sodium lanthanum tin selenide (Na$_{2}$La$_{2}$SnSe$_{5}$) (space group Cm) by r2SCAN+rVV10 => V/N 28.1 A^3/atom
rubidium indium tin telluride (RbInSn$_{2}$Te$_{6}$) (space group P1), element: Rb by a learned potential, harmonic, on a structure that the potential relaxed and DFT didn't => minimum optical mode frequency at Γ from a machine-learning force field (MLFF, imaginary modes negative) 35 cm⁻¹, ML-potential frequency of the top Gamma-point phonon excluding the LO shift 202 cm⁻¹, lowest cell-doubling zone-boundary phonon frequency (MLIP, imaginary modes shown as negative) 19 cm⁻¹, MLIP minimum phonon frequency ω$_{min}$ (negative if imaginary, otherwise 0) 0 cm⁻¹, phonon ω$_{max}$ (MLIP) 208 cm⁻¹, average vibrational frequency calculated with a machine-learned force field 100 cm⁻¹
La$_{3}$Ni$_{2}$Sn$_{7}$ intermetallic (space group Cmmm) by r2SCAN meta-GGA => net magnetic moment μ 0.00 μ_B/atom
rubidium sodium indium telluride (RbNaIn$_{2}$Te$_{4}$) (space group I$\bar{4}$) by HSE06 hybrid DFT => computed minimum direct band gap 1.61 eV